DFT results

compound, theory, remark, KG electrical resistivity at 300 K [micro-ohm cm]
amorphous Cu25Nb18.8Ni18.8Ti18.8Zr18.8, r²SCAN, a learned potential made the glass, 162
WN glass (atomic ratio W:N = 67:33), r²SCAN, a learned potential made the glass, 203
ZrWBP glass (atomic ratio Zr:W:B:P = 69:19:7:5), r²SCAN, a learned potential made the glass, 166
Ca7Mg3 glass, r²SCAN, a learned potential made the glass, 61.7
ZrY glass (atomic ratio Zr:Y = 61:39), r²SCAN, a learned potential made the glass; some cells are partly ordered, 193
amorphous Ta59Nb23Al18, r²SCAN, a learned potential made the glass; some cells are partly ordered, 149
Al9La glass, r²SCAN, a learned potential made the glass, 62.4
NiTaAlSi glass (atomic ratio Ni:Ta:Al:Si = 55:20:10:15), r²SCAN, a learned potential made the glass, 193
TiTaB glass (atomic ratio Ti:Ta:B = 45:23:32), r²SCAN, a learned potential made the glass, 194
amorphous Ni48B29P23, r²SCAN, a learned potential made the glass, 210
CuYTi glass (atomic ratio Cu:Y:Ti = 64:23:13), r²SCAN, a learned potential made the glass, 161
ZrTaB glass (atomic ratio Zr:Ta:B = 60:14:26), r²SCAN, a learned potential made the glass, 178